Compound; Case; Functional; Remark; Thermodynamic threshold (T = 0 K) [eV]
gas-phase DEA reaction CFCl2I + e⁻ → CFClI⁻ + Cl; -; B2GP-PLYP-D3(BJ)//ωB97X-D3(BJ); not checked against measurements; 0.84
gas-phase dissociative electron attachment e⁻ + GeMe2Et → GeMe2 + C2H5⁻; -; ωB97M-V//ωB97X-D3(BJ); "not checked against measurements; a structure keeps a stray imaginary mode"; 2.08
ionizing electron–SiH2(NCO) collision producing SiH2 + NCO⁺ + 2e in the gas phase; -; CCSD(T)//ωB97X-D3(BJ); not checked against measurements; 15.64
dissociative electron capture by gaseous CoCl(OH) to give Co(OH) + Cl⁻; -; B2GP-PLYP-D3(BJ)//ωB97X-D3(BJ); not checked against measurements; 1.11
the gas-phase dissociative electron attachment e⁻ + MnOBr2 → MnOBr⁻ + Br; -; PBE0-D3(BJ)//ωB97X-D3(BJ); not checked against measurements; -0.39
gas-phase dissociative ionization e⁻ + MoCl5(NMe3) → MoCl5⁺ + NMe3 + 2 e⁻; -; r2SCAN-D4//ωB97X-D3(BJ); not checked against measurements; 9.72
H-atom loss on electron ionization of gaseous Co(O)H (products: CoO⁺ + H + 2 e⁻); -; ωB97M-V//ωB97X-D3(BJ); not checked against measurements; 11.12
gas-phase RuCl2(CO)3⁺ production via e⁻ + RuCl2(CO)4 → RuCl2(CO)3⁺ + CO + 2e⁻; -; ωB97M-V//ωB97X-D3(BJ); not checked against measurements; 10.48
Cl-atom loss on electron ionization of gaseous HfCl2(NH2) (products: HfCl(NH2)⁺ + Cl + 2 e⁻); -; PBE0-D3(BJ)//ωB97X-D3(BJ); not checked against measurements; 12.05
gas-phase dissociative electron attachment e⁻ + tBuCHO → CH3C(CH2)(CH3)CHO⁻ (rearranged) + H; parent molecule: 2,2-dimethylpropanal; ωB97M-V//ωB97X-D3(BJ); not checked against measurements; 3.23
gas-phase dissociative ionization e⁻ + GaMe(NCO) → GaMe⁺ + NCO + 2 e⁻; -; B2GP-PLYP-D3(BJ)//ωB97X-D3(BJ); not checked against measurements; 10.80
gas-phase dissociative ionization e⁻ + ZnEt2(OMe2) → ZnEt(OMe2) + C2H5⁺ + 2 e⁻; -; B2GP-PLYP-D3(BJ)//ωB97X-D3(BJ); not checked against measurements; 10.93
ionizing electron–CuCl(OH2) collision producing CuCl + H2O⁺ + 2e in the gas phase; -; CCSD(T)//ωB97X-D3(BJ); not checked against measurements; 13.83
gas-phase dissociative ionization e⁻ + SiH(OEt) → SiH⁺ + OEt + 2 e⁻; -; r2SCAN-D4//ωB97X-D3(BJ); "not checked against measurements; a structure keeps a stray imaginary mode"; 12.59
dissociative electron capture by gaseous CoI(CO)3 to give Co(CO)3 + I⁻; -; B2GP-PLYP-D3(BJ)//ωB97X-D3(BJ); "not checked against measurements; a ground state's spin is unsure; spin-contaminated"; -0.22
the gas-phase ion-pair formation e⁻ + SO2F → SOF⁺ + O⁻ + e⁻; -; CCSD(T)//ωB97X-D3(BJ); not checked against measurements; 11.94
the gas-phase dissociative electron attachment e⁻ + GaH2Cl → GaHCl + H⁻; -; r2SCAN-D4//ωB97X-D3(BJ); not checked against measurements; 2.52
gas-phase dissociative ionization e⁻ + SiH(OMe)3 → SiH(OMe)2⁺ + OCH3 + 2 e⁻; -; PBE0-D3(BJ)//ωB97X-D3(BJ); not checked against measurements; 11.35
polar dissociation of an isolated HfCl2(NH3) molecule to HfCl2⁻ and NH3⁺ by electron impact; -; B2GP-PLYP-D3(BJ)//ωB97X-D3(BJ); not checked against measurements; 9.53
gas-phase dissociative ionization e⁻ + Hf(CH2Ph)Cl3 → Hf(CH2Ph)Cl2 + Cl⁺ + 2 e⁻; -; PBE0-D3(BJ)//ωB97X-D3(BJ); not checked against measurements; 17.97
gas-phase DEA reaction FeBr(CO)4 + e⁻ → Fe(CO)4⁻ + Br; -; PBE0-D3(BJ)//ωB97X-D3(BJ); not checked against measurements; 0.47
gas-phase dissociative ionization e⁻ + GeCl2(NEt2) → GeCl(NEt2) + Cl⁺ + 2 e⁻; -; r2SCAN-D4//ωB97X-D3(BJ); not checked against measurements; 15.24
gas-phase dissociative ionization e⁻ + 1-C6H12 → CH3CH2CH2CHCHCH2⁺ + H + 2 e⁻; parent molecule: 1-hexene; PBE0-D3(BJ)//ωB97X-D3(BJ); -; 10.66
the gas-phase ion-pair formation e⁻ + TiCl3(NMe2) → TiCl3⁻ + NMe2⁺ + e⁻; -; r2SCAN-D4//ωB97X-D3(BJ); "not checked against measurements; a ground state's spin is unsure; the ion is taken intact, though it has a lower isomer"; 9.96